Task: estimate the r2SCAN ΔSCF on r2SCAN+rVV10 geometries result for an F atom (in F5Mo; bonded to Mo; F-Mo 1.88 Å; one of 4 alike) of reacted MoF6 (split into F5Mo (on N) and F (on Si)) on amorphous Si3N4 bearing 4.3 NH2 groups and 4.3 NH groups per square nanometer (coverage 0.86 per nm²) (remark: not checked against measurements; one small patch, and a learned potential made the glass; the surface is metastable, as it has a lower form; other products may be lower).
Answer: F 1s binding energy shift relative to F bonded to Mo in gas-phase MoF6 -4.36 eV, F 1s XPS shift due to initial-state effects, relative to Mo-bound F in MoF6 vapor -3.20 eV and final-state component ΔE_final of the F 1s shift from F bonded to Mo in MoF6 gas -1.16 eV

Q: What does PBE0-D3(BJ)//ωB97X-D3(BJ) give for gaseous MgFCl (name: chlorofluoromagnesium)?
A: The vertical IP is 11.70 eV.

Task: estimate the r2SCAN+rVV10//PBE0-D3(BJ) result for the gas-phase reaction CH3NH2 → CH2NH + H2 (remark: the same calculation in ωB97M-V missed its lab check on main-group barriers).
Answer: one-step enthalpy of activation, 298 K 407.0 kJ mol⁻¹

Q: What does HSE06 on r2SCAN geometries give for an ordered alloy formed by replacing 1 out of every 2 Ga atoms with Al in GaN [P6_3mc, No. 186] (wurtzite structure, neutral GaAlN2 cell of symmetry P3m1, Al fills whole (0001) planes, in tension along [0001], other stresses relaxed) (remark: on a coarse k-mesh that may miss the band edges)?
A: The band gap at the r2SCAN peak stress (highest occupied to lowest unoccupied level, zero if the solute adds carriers) is 2.38 eV.